| Compound | Symmetry | Case | Method | Remark | Result |
|---|---|---|---|---|---|
| La2Y3ScTe6 | P-1 | - | r2SCAN+SOC | - | N(E) within ~0.4 eV of E_F 0.685 states/eV per atom |
| monoclinic InRhLa4 | #15 | Hg_In, on 1 of 4 sublattice sites | optB88-vdW | - | N(E) within ~0.4 eV of E_F 1.107 states/eV per atom |
| orthorhombic GaBa4O | #31 | - | DFT-HSE06 | - | N(E) within ~0.4 eV of E_F 0.730 states/eV per atom |
| triclinic Pd8Pt3Mg2 | #2 | neutral Pt_Pd (next to 2 Mg, 8 Pd and 2 Pt), calculated in a cell of 26 atoms | DFT-PBEsol | - | N(E) within ~0.4 eV of E_F 1.074 states/eV per atom |
| CoTe | P4/nmm | Br substituting for Te, 1 in 16 | rVV10 | - | N(E) within ~0.4 eV of E_F 1.073 states/eV per atom |
| cubic ZrHf3O | #221 | N_O, on 1 of 8 sublattice sites | DFT (LDA) | - | N(E) within ~0.4 eV of E_F 0.780 states/eV per atom |
| Ga5PNAs2Sb | Cm | - | DFT-r2SCAN | - | N(E) within ~0.4 eV of E_F 0.050 states/eV per atom; energy relative to the composition-weighted average of Ga5N2As2Sb and Ga5P2As2Sb in their Cm forms 0.872 meV atom⁻¹ |
| hexagonal In2Pd3La | #194 | neutral La_i, calculated in a cell of 36 atoms | rev-vdW-DF2 | - | N(E) within ~0.4 eV of E_F 0.516 states/eV per atom |
| orthorhombic AgCa2Si3 | #69 | Pd_Ag, on 1 of 4 sublattice sites | DFT-r2SCAN | - | N(E) within ~0.4 eV of E_F 0.225 states/eV per atom |
| orthorhombic Zn14AgHf | #38 | neutral Ag_Zn (next to 11 Zn), calculated in a cell of 32 atoms | DFT-PBEsol | - | N(E) within ~0.4 eV of E_F 0.295 states/eV per atom |
| tetragonal SnAuPt6 | #123 | Ga_Au, on 1 of 4 sublattice sites | MS1 | - | N(E) within ~0.4 eV of E_F 0.817 states/eV per atom |
| Sc4C2F | R-3m | neutral F interstitial, 28-atom cell | SG4 | doubtful: the cells may differ in a second way, such as a distortion that only some of them made, so their differences needn't come from the stated change | N(E) within ~0.4 eV of E_F 0.441 states/eV per atom |
| orthorhombic Cr3C2 | #63 | N_C (6-fold site), on 1 of 12 sublattice sites | DFT-PBEsol | - | N(E) within ~0.4 eV of E_F 0.758 states/eV per atom |
| rhombohedral AuMn2C | #166 | - | DFT-HSE06 | - | N(E) within ~0.4 eV of E_F 0.269 states/eV per atom; spin polarisation of the electronic states near the Fermi level 6.30 %; maximum site-projected spin moment 3.555 μB |
| cubic ZnCoRuTa | #216 | Fe_Ru, on 1 of 8 sublattice sites | BEEF-vdW | - | N(E) within ~0.4 eV of E_F 0.331 states/eV per atom |
| cubic Au3In | #225 | - | DFT-PBEsol | - | N(E) within ~0.4 eV of E_F 0.286 states/eV per atom |
| hexagonal BiSnSc4N2 | #187 | neutral Bi_Sn, calculated in a cell of 32 atoms | DFT-PBEsol | - | N(E) within ~0.4 eV of E_F 0.448 states/eV per atom |
| Zr2TiPt4Si4 | Immm | - | LAK | - | N(E) within ~0.4 eV of E_F 0.317 states/eV per atom |
| tetragonal PtTi2Si2 | #127 | - | DFT-PBEsol | - | N(E) within ~0.4 eV of E_F 0.604 states/eV per atom; G_VRH 105.3 GPa; VRH-averaged elastic modulus E 265.1 GPa; single-crystal elastic constant C11 343.3 GPa; single-crystal elastic constant C12 131.9 GPa; single-crystal elastic constant C13 125.6 GPa |
| trigonal Sc2C | #164 | Li_Sc, on 1 of 18 sublattice sites | DFT (LDA) | - | N(E) within ~0.4 eV of E_F 0.797 states/eV per atom |
| tetragonal Au2RhSc | #123 | - | HISS | - | N(E) within ~0.4 eV of E_F 0.127 states/eV per atom |
| monoclinic NbRbKBr2I4 | #5 | - | vdW-DF3-opt2 | - | N(E) within ~0.4 eV of E_F 0.775 states/eV per atom |
| LaAu4ZnAl2 | R-3m | Sn substituting for Zn, 1 in 4 | DFT-PBEsol | - | N(E) within ~0.4 eV of E_F 0.412 states/eV per atom |
| Zr2WCr3 | R-3m | - | DFT-r2SCAN | - | N(E) within ~0.4 eV of E_F 0.706 states/eV per atom |
| SrAg4 | I4/mmm | neutral Ag vacancy (8-fold site), 25-atom cell | DFT-r2SCAN | - | N(E) within ~0.4 eV of E_F 0.330 states/eV per atom |
| LuMn6Sn6 | P6/mmm | Sb substituting for Sn (site 2 of 3), 1 in 18 | r2SCAN+rVV10 | - | N(E) within ~0.4 eV of E_F 0.659 states/eV per atom; spin polarisation of the electronic states near the Fermi level -43.48 %; total magnetic moment per cell 61.49 μB; maximum site-projected spin moment 3.754 μB |
| orthorhombic In2RhS4 | #74 | P_S (next to 3 In and 1 Rh), on 1 of 16 sublattice sites | DFT-HSE06 | - | N(E) within ~0.4 eV of E_F 0.207 states/eV per atom |
| TaW3S3Se5 | P3m1 | neutral Ta-on-W antisite (next to 6 Se), 36-atom cell | r2SCAN+D3(BJ) | - | N(E) within ~0.4 eV of E_F 0.279 states/eV per atom |
| Y2Ir3PtSi4 | C222 | As substituting for Si (site 3 of 3), 1 in 12 | TM | - | N(E) within ~0.4 eV of E_F 0.455 states/eV per atom |
| rhombohedral AgNi6S8 | #148 | - | r2SCAN+SOC | - | N(E) within ~0.4 eV of E_F 0.532 states/eV per atom |
| tetragonal Cr2PdTe4 | #141 | Ti_Cr, on 1 of 8 sublattice sites | BLYP | - | N(E) within ~0.4 eV of E_F 0.503 states/eV per atom; spin polarisation of the electronic states near the Fermi level 16.07 %; total magnetic moment per cell 18.56 μB; maximum site-projected spin moment 3.090 μB |
| monoclinic Cu10MoV | #12 | - | DFT (LDA) | - | N(E) within ~0.4 eV of E_F 0.828 states/eV per atom; spin polarisation of the electronic states near the Fermi level 12.74 %; maximum site-projected spin moment 1.591 μB |